Computed values

1. MnVO4 (space group P21/c), +2.4% (010) biaxial strain: rSCAN magnetic moment per atom 0.67 μB per atom
2. CoFe (space group P4/mmm): PBEsol magnetic moment per atom 1.96 μB per atom; vs experiment: CoFe (CsCl type (B2), Pm-3m): saturation moment per atom 2.35 μB (atomically ordered)
3. VNbO4 (space group P-421m), in the ferromagnetic phase: PBEsol magnetic moment per atom 0.33 μB per atom
4. CoPt2Cu2 (space group R3m), -3% uniaxial strain along [11-20]: PBEsol magnetic moment per atom 0.38 μB per atom
5. Mn2Ag4GaSn (space group R-3m): PBEsol magnetic moment per atom 1.03 μB per atom
6. Pd3Ni3Mn2N2 (space group P4mm), +1.6% strain applied along the [001] axis: PBE magnetic moment per atom 1.00 μB per atom
7. Li10CoSn3O12 (space group C2): PBE+U magnetic moment per atom 0.12 μB per atom
8. Nb2MnSi6 (space group C222), +3% (001) biaxial strain: r2SCAN magnetic moment per atom 0.19 μB per atom